DFT results

melt-quenched amorphous InGaZnO4 (quench rate 3 K/ps), O atom (neighbours Ga at 1.89 Å (which has 5 O), In at 2.17 Å (6 O), In at 2.24 Å (6 O), In at 2.36 Å (6 O)), pristine, quenched model 4, 1 eV broadening, energies calibrated against the measured ZnO peak by LAK with a full core hole on r2SCAN geometries (remark: such values missed their lab check; a learned potential made the glass) -> oxygen K-edge photoabsorption onset (defined by σ reaching 0.25 Mb) 532.05 eV, normalized first moment of the O K-edge XAS spectrum over 528–548 eV 538.27 eV, X-ray absorption peak energy E_p (O K edge, 1st of 3 peaks) 533.5 eV, absorption peak position E_peak at the O K edge (peak 2 of 3) 537.5 eV, O K-edge XAS peak energy E_peak (3rd of 3) 538.7 eV
amorphous In2O3 (a-In2O3), O atom (neighbours In at 2.04 Å (which has 5 O), In at 2.06 Å (6 O), In at 2.09 Å (5 O)), pristine, quenched model 2, 1 eV broadening, energies calibrated against the measured ZnO peak by r2SCAN with half a core hole (remark: such values missed their lab check; a learned potential made the glass) -> oxygen K-edge photoabsorption onset (defined by σ reaching 0.25 Mb) 531.30 eV, normalized first moment of the O K-edge XAS spectrum over 528–548 eV 538.46 eV, X-ray absorption peak energy E_p (O K edge, 1st of 2 peaks) 533.8 eV, absorption peak position E_peak at the O K edge (peak 2 of 2) 537.7 eV
amorphous In-Ga oxide (In:Ga = 3:1), O atom (of a hydroxyl; neighbours In at 2.23 Å (which has 6 O), In at 2.25 Å (6 O), In at 2.36 Å (6 O); H at 0.989 Å; 0.99 Å from the defect) at interstitial H (charge +1; as a hydroxyl; nearest metals In at 2.6 Å, In at 2.7 Å, In at 2.8 Å, In at 2.9 Å and In at 3.0 Å), 1 eV broadening, energy scale calibrated to ZnO's measured peak by r2SCAN with a full core hole (remark: such values missed their lab check; a learned potential made the glass; includes a lasting rearrangement of the glass) -> oxygen K-edge photoabsorption onset (defined by σ reaching 0.25 Mb) 533.05 eV, normalized first moment of the O K-edge XAS spectrum over 528–548 eV 539.32 eV, X-ray absorption peak energy E_p (O K edge, 1st of 2 peaks) 534.7 eV, absorption peak position E_peak at the O K edge (peak 2 of 2) 538.8 eV
amorphous oxide of In and Zn in the atomic ratio 1:1, mean spectrum of 32 random O atoms, defects: none, broadening: 1 eV, energy calibration: ZnO peak (expt.) by LAK with a full core hole on r2SCAN geometries (remark: such values missed their lab check; a learned potential made the glass) -> oxygen K-edge photoabsorption onset (defined by σ reaching 0.25 Mb) 531.49 eV, normalized first moment of the O K-edge XAS spectrum over 528–548 eV 538.27 eV, X-ray absorption peak energy E_p (O K edge, 1st of 2 peaks) 533.6 eV, absorption peak position E_peak at the O K edge (peak 2 of 2) 537.3 eV
amorphous mixed oxide of indium, gallium and zinc in the atomic proportions 1:3:2, O atom (neighbours Ga at 1.82 Å (which has 4 O), Ga at 1.83 Å (4 O), Zn at 2.06 Å (4 O); 3.9 Å from the defect) at an O vacancy (charge 0; the missing O was bonded to 1 In, 1 Ga and 1 Zn; nearest metals Zn at 1.7 Å, In at 2.0 Å, Ga at 2.6 Å, Zn at 3.2 Å and Ga at 3.6 Å), broadening = 1 eV, energy calibrated to expt. ZnO peak by LAK with a full core hole on r2SCAN geometries (remark: such values missed their lab check; a learned potential made the glass) -> oxygen K-edge photoabsorption onset (defined by σ reaching 0.25 Mb) 532.58 eV, normalized first moment of the O K-edge XAS spectrum over 528–548 eV 538.62 eV, X-ray absorption peak energy E_p (O K edge, 1st of 3 peaks) 534.6 eV, absorption peak position E_peak at the O K edge (peak 2 of 3) 536.8 eV, O K-edge XAS peak energy E_peak (3rd of 3) 540.9 eV
amorphous mixed oxide of indium, gallium and zinc in the atomic proportions 5:1:3, O atom (neighbours Ga at 1.84 Å (which has 4 O), In at 2.19 Å (6 O), In at 2.28 Å (6 O), Zn at 2.35 Å (5 O); 2.68 Å from the defect) at an O vacancy (charge +2; the missing O was bonded to 2 In and 1 Zn; nearest metals Zn at 2.2 Å, In at 2.3 Å, In at 2.7 Å, Zn at 3.2 Å and In at 3.3 Å), broadening = 1 eV, energy calibrated to expt. ZnO peak by r2SCAN with a full core hole (remark: such values missed their lab check; a learned potential made the glass) -> oxygen K-edge photoabsorption onset (defined by σ reaching 0.25 Mb) 532.03 eV, normalized first moment of the O K-edge XAS spectrum over 528–548 eV 538.02 eV, X-ray absorption peak energy E_p (O K edge, 1st of 2 peaks) 534.3 eV, absorption peak position E_peak at the O K edge (peak 2 of 2) 539.1 eV
amorphous mixed oxide of indium, gallium and zinc in the atomic proportions 3:1:2, O atom (neighbours Ga at 1.85 Å (which has 5 O), Zn at 1.97 Å (4 O), Zn at 2.02 Å (4 O), In at 2.25 Å (4 O); 2.87 Å from the defect) at an O vacancy (charge 0; the missing O was bonded to 2 In and 1 Ga; nearest metals In at 1.5 Å, In at 1.6 Å, Ga at 2.9 Å, Ga at 3.1 Å and In at 3.4 Å), broadening = 1 eV, energy calibrated to expt. ZnO peak by r2SCAN with a full core hole (remark: such values missed their lab check; a learned potential made the glass; it may ionize in a larger cell; includes a lasting rearrangement of the glass) -> oxygen K-edge photoabsorption onset (defined by σ reaching 0.25 Mb) 531.93 eV, normalized first moment of the O K-edge XAS spectrum over 528–548 eV 539.02 eV, X-ray absorption peak energy E_p (O K edge, 1st of 3 peaks) 535.4 eV, absorption peak position E_peak at the O K edge (peak 2 of 3) 540.3 eV, O K-edge XAS peak energy E_peak (3rd of 3) 543.3 eV
amorphous In-Ga-Zn oxide (In:Ga:Zn = 1:3:6), O atom (neighbours Zn at 1.89 Å (which has 4 O), Zn at 1.96 Å (4 O), In at 2.05 Å (6 O)), defect-free, quenched sample 4, 1 eV broadening, energy scale calibrated to ZnO's measured peak by r2SCAN with a full core hole (remark: such values missed their lab check; a learned potential made the glass) -> oxygen K-edge photoabsorption onset (defined by σ reaching 0.25 Mb) 531.46 eV, normalized first moment of the O K-edge XAS spectrum over 528–548 eV 538.15 eV, X-ray absorption peak energy E_p (O K edge, 1st of 3 peaks) 533.1 eV, absorption peak position E_peak at the O K edge (peak 2 of 3) 537.5 eV, O K-edge XAS peak energy E_peak (3rd of 3) 542.1 eV
amorphous mixed oxide of indium, gallium and zinc in the atomic proportions 1:2:1, O atom (of a hydroxyl; neighbours Ga at 1.90 Å (which has 4 O), Ga at 1.97 Å (5 O); H at 0.971 Å; 0.97 Å from the defect) at interstitial H (charge +1; as a hydroxyl; nearest metals Ga at 2.4 Å, Ga at 2.4 Å, Zn at 2.4 Å, Ga at 2.7 Å and Zn at 2.8 Å), broadening = 1 eV, energy calibrated to expt. ZnO peak by LAK with a full core hole on r2SCAN geometries (remark: such values missed their lab check; a learned potential made the glass) -> oxygen K-edge photoabsorption onset (defined by σ reaching 0.25 Mb) 534.27 eV, normalized first moment of the O K-edge XAS spectrum over 528–548 eV 539.38 eV, position of the only O K-edge absorption peak 536.4 eV
amorphous mixed oxide of indium, gallium and zinc in the atomic proportions 1:1:2, O atom (neighbours Ga at 1.82 Å (which has 4 O), Zn at 1.89 Å (3 O), In at 2.11 Å (6 O)), pristine, quenched model 4, 1 eV broadening, energies calibrated against the measured ZnO peak by r2SCAN with half a core hole (remark: such values missed their lab check; a learned potential made the glass) -> oxygen K-edge photoabsorption onset (defined by σ reaching 0.25 Mb) 531.88 eV, normalized first moment of the O K-edge XAS spectrum over 528–548 eV 539.02 eV, X-ray absorption peak energy E_p (O K edge, 1st of 3 peaks) 534.8 eV, absorption peak position E_peak at the O K edge (peak 2 of 3) 536.8 eV, O K-edge XAS peak energy E_peak (3rd of 3) 539.8 eV